Task: estimate the optB88-vdW result for tetragonal Y3OsZn2 in P4/mmm.
Answer: N(E) within ~0.2 eV of EF 0.822 states/eV per atom, G_VRH 37.93 GPa, Young's modulus (Voigt–Reuss–Hill average) 97.96 GPa, C11 133.3 GPa, C12 59.77 GPa and C13 57.65 GPa

Q: What does SCAN give for tetragonal Hf2MoPd in P4/mmm?
A: The N(E) within ~0.2 eV of EF is 0.594 states/eV per atom and the mean Fermi speed is 4.332 10⁵ m/s.

Task: estimate the r²SCAN result for monoclinic Zr2GeSi2 in C2/c.
Answer: λe-ph 0.507 and electron mean free path (EMFP) at 300 K 5.021 nm

Task: estimate the r²SCAN result for monoclinic Co2NiSi3P6 in C2.
Answer: lattice parameter a 11.80 Å, lattice parameter b 4.969 Å, length of lattice vector c 7.306 Å, crystallographic density Dx 3.736 g/cm^3, mean nearest-neighbour (NN) spacing 2.180 Å and conventional unit cell angle β 112.1 deg

Task: estimate the GGA-PBEsol result for orthorhombic TiHfGaAl in Pmmm (lattice parameters set to TiNbGaAl values) (remark: without LO-TO splitting).
Answer: highest optical phonon frequency at Γ 341 cm^-1

Task: estimate the MACE-MPA-0 (machine-learned potential) result for V4NiGaC2 in P-6m2.
Answer: C44 28.05 GPa, Poisson's ratio (Hill) 0.373, longitudinal sound speed in the polycrystalline material 6.021 km s⁻¹, transverse sound velocity vt of the polycrystalline aggregate 2.707 km s⁻¹ and Debye temperature from elastic constants 403.0 K

Task: estimate the HSE result for monoclinic CoC2N2SeS in Cm.
Answer: theoretical bandgap 2.3 eV

Task: estimate the r²SCAN+SOC result for hexagonal YRh3Al2 in P6/mmm.
Answer: theoretical bandgap 0.0 eV

Q: What does SOGGA give for orthorhombic BaMgS2 in Cmcm?
A: The cell volume per atom is 25 Å³ per atom.

Q: What does LDA give for orthorhombic CaAuAg in Imm2?
A: The minimum optical phonon frequency ω_min at the Γ point (imaginary modes negative) is 46.87 cm^-1.

Q: What does r²SCAN-L give for GaP2 in Pa-3?
A: The cell volume per atom is 18 Å³ per atom.

Q: What does TASK give for monoclinic LiLa2RuO6 in C2/m (remark: not the ground state)?
A: The net magnetic moment μ is 0.3 μ_B/atom.

Q: What does HSE give for cubic VCu in Pm-3m?
A: The N(E) within ~0.2 eV of EF is 0.373 states/eV per atom and the mean Fermi speed is 2.438 10⁵ m/s.

Task: estimate the GGA-PBEsol result for monoclinic Pb4CdTe2Se3 in Cm (remark: doubtful).
Answer: average ε∞ 22.35 and orientationally averaged refractive index in the long-wavelength limit 4.727

Q: What does GGA-PBEsol give for cubic MgCa3O4 in P-43m?
A: The theoretical bandgap is 2.9 eV.

Task: estimate the r²SCAN+rVV10 result for trigonal In5AlSb6 in P3m1.
Answer: formation energy from the elements -0.2 eV atom⁻¹

Task: estimate the r²SCAN result for rhombohedral VMo6 in R-3m.
Answer: lattice parameter a 4.421 Å, length of lattice vector c 18.95 Å, crystallographic density Dx 9.731 g/cm^3 and mean nearest-neighbour (NN) spacing 2.684 Å

Task: estimate the GGA-PBEsol result for tetragonal Mg2PtPd in I4/mmm.
Answer: C13 108.2 GPa, C33 138.3 GPa, C44 79.76 GPa, directionally averaged bare plasma frequency 6.771 eV, free-carrier plasma energy in the ab plane 6.177 eV and ωp ∥ c 7.824 eV

Task: estimate the GGA-PBEsol result for 2H-YCuO2 in P63/mmc (+1.6% axial strain in the [0001] direction).
Answer: static dielectric constant ε0 11

Task: estimate the GGA-PBEsol result for tetragonal NbVAl2 in I4/mmm.
Answer: formation energy from the elements -0.2 eV atom⁻¹

Q: What does HSE12s give for orthorhombic W3VCN in Imm2?
A: The cell volume per atom is 12 Å³ per atom.

Task: estimate the TASK result for BAl3Sb4 in R3m (at 1 GPa) (remark: doubtful: the gap is so narrow that the bands may be crossed or inverted).
Answer: theoretical minimum direct band gap 0.035 eV

Task: estimate the BEEF-vdW result for YAg2Si2 in I4/mmm (remark: without LO-TO splitting).
Answer: highest optical phonon frequency at Γ 482 cm^-1

Q: What does HSEsol give for orthorhombic CaLaNiCu in Amm2 (-3% axial strain in the [001] direction)?
A: The cell volume per atom is 23 Å³ per atom.

Q: What does LDA give for SrLaPt2Zn2 in P-3m1?
A: The cell volume per atom is 21 Å³ per atom.

Q: What does HSE give for GaAlN2 in R3m (+3.6% biaxial strain in the (0001) plane)?
A: The theoretical bandgap is 3.4 eV.

Task: estimate the r²SCAN+D3(BJ) result for monoclinic BiSeBr in P21/m.
Answer: theoretical bandgap 1.5 eV
When BiSeBr (Pnma) is measured, the optical gap is 1.54 eV (light polarised E perpendicular to c).

Task: estimate the PET-MAD-S 1.6 (machine-learned potential) result for NbCoMo4 in Cmm2 (+1.6% biaxial strain in the (001) plane).
Answer: cell volume per atom 15 Å³ per atom

Task: estimate the TM result for tetragonal ZrTaSi in P4/nmm.
Answer: formation energy from the elements -0.8 eV atom⁻¹

Q: What does HSE give for tetragonal WPt3Cu2 in P4/mmm?
A: The formation energy from the elements is -0.3 eV atom⁻¹.

Task: estimate the HSE06+BSE result for rhombohedral BaGa2B2O7 in R32 (lattice parameters set to SrGa2B2O7 values).
Answer: Eb (lowest direct exciton) 1.298 eV, spectral position of the lowest-energy bright exciton 4.722 eV and refractive index at λ = 589 nm from the Bethe–Salpeter equation 1.701

Task: estimate the r²SCAN result for monoclinic AgHg2InS4 in Cm.
Answer: mean bond length at the S site for 4-fold coordination 2.548 Å